formula; symmetry; system; theory; remark; result
Cu; Fm-3m; Rh-O pair (Rh on Cu's site and interstitial O), 108-site supercell; DFT-r2SCAN; -; Rh–O distance in the lowest-energy configuration found 4.06 Å
gallium monoarsenide; F-43m; As substituting for Ga at an extrinsic stacking fault (ESF) on (111), charge 0; PBEsol on rescaled r2SCAN geometries (VASP); not checked against measurements; "segregation energy at the site closest to the fault plane (negative = bound) -0.111 eV; ΔE_seg (most favorable site near the fault, negative = segregation favored) -0.111 eV"
N_O in amorphous In-Ga-Zn-O (In:Ga:Zn = 2:2:1); -; at an O site originally bonded to Ga at 1.86 Å, Ga at 1.92 Å, In at 2.17 Å; HSE06 (relaxed in HSE06); "a learned potential made the glass; not checked against measurements, and a related check on crystals missed; one site in one model"; "E_c − ε(+/0) 1.21 eV; E_c − ε(0/−) 1.05 eV; ε(+/−) − E_v 1.44 eV; ε(+/0) − E_v 1.36 eV; ε(0/−) − E_v 1.52 eV"
H-terminated Si(111) (one H per surface Si atom); -; etch step (*Si)SiCl3 + H2O(g) → *SiH + SiCl3(OH)(g) (H2O breaking the last Si-Si back bond), 1.15 nm² cell; RPBE//r2SCAN+rVV10; not checked against measurements; "reactant adsorption energy (negative if bound) 0.07 eV; ΔE_rxn with reactants and products at infinite separation -1.05 eV; reaction energy from separated reactants to adsorbed products -0.92 eV; E_des of the gaseous product -0.13 eV"
the gas-phase ion-pair formation e⁻ + Zn(tBu)2 → Zn(tBu)⁻ + tBu⁺ + e⁻; -; -; PBE0-D3(BJ)//ωB97X-D3(BJ); not checked against measurements; thermochemical threshold E_th(0 K) 8.12 eV
gaseous AsH2; -; name: arsenic dihydride; ωB97X-D3(BJ); -; "Hirshfeld charge of the arsenic atom 0.05 e; Hirshfeld (stockholder) charge of each H atom -0.02 e; Hirshfeld spin population on the As atom 0.95; Hirshfeld ρ_s per H atom 0.03"
an isolated pair of neutral Zr and Tl atoms; -; lowest electronic state found; scalar-relativistic r2SCAN; -; "energy spacing of the two most stable electronic configurations identified at an interatomic distance of 1.5 Å 0.15 eV; energy spacing of the two most stable electronic configurations identified at an interatomic distance of 1.6 Å 0.03 eV; energy spacing of the two most stable electronic configurations identified at an interatomic distance of 1.8 Å 0.03 eV; energy spacing of the two most stable electronic configurations identified at an interatomic distance of 2 Å 0.02 eV; energy spacing of the two most stable electronic configurations identified at an interatomic distance of 2.2 Å 0.33 eV; energy spacing of the two most stable electronic configurations identified at an interatomic distance of 2.4 Å 0.41 eV"
reaction Ru(hfac)2(CO)2* + O* → Ru(CF3C(O)CC(CF3)O)(hfac)(CO)2* + OH* on Ru(0001); -; hfac: hexafluoroacetylacetonate; harmonic transition-state theory on rev-vdW-DF2; this method missed its lab check on barriers; "log10 of the forward rate constant in site⁻¹ s⁻¹ at 200 °C and unit coverages -9.4; log10 of the forward rate constant in site⁻¹ s⁻¹ at 300 °C and unit coverages -5.3; log10 of the forward rate constant in site⁻¹ s⁻¹ at 400 °C and unit coverages -2.4; log10 of the reverse rate constant in s⁻¹ at 300 °C, per site at unit coverages -10.1"
gas-phase reaction SiH3Br → SiH2Br + H; -; -; a collision-limit estimate on PBE0-D3(BJ); not checked against measurements; "log10 of an upper bound on the high-pressure rate constant in s⁻¹ at 200 °C -22.5; log10 of an upper bound on the high-pressure rate constant in s⁻¹ at 300 °C -15.6; log10 of an upper bound on the high-pressure rate constant in s⁻¹ at 400 °C -10.7"
symmetrical Σ3 (112) tilt boundary about [1-10] in fcc gold; -; -; DFT-r2SCAN; not checked against measurements; W_sep 1.80 J/m2
Al/F co-substituted polar orthorhombic Hf0.5Zr0.5O2, Al at 12.5% of the cation sublattice and F at 6.25% of the anion sublattice; -; stress-free, one quasi-random Hf14Zr14Al4O60F4 cell, lowest unconstrained path found for polarization reversal in 32 formula units; DFT-PBEsol; "not checked against measurements; a more distorted form of the stress-free polar phase is lower"; energy barrier for polarization reversal 37.9 meV per formula unit
amorphous In-Ga-Zn oxide (In:Ga:Zn = 3:2:1); -; "O atom (bonded to 2 In, 1 Ga and 1 Zn; 3.39 Å from the defect) at an O vacancy holding two H (charge +2; as one H on metal and a hydroxyl; the missing O was bonded to 2 In and 1 Zn; nearest metals In at 1.9 Å, Zn at 2.3 Å, In at 2.6 Å, Ga at 2.9 Å and Ga at 3.3 Å)"; HSE06 on r2SCAN geometries; "such values missed their lab check; a learned potential made the glass"; nuclear quadrupole coupling constant C_Q of ¹⁷O -1.49 MHz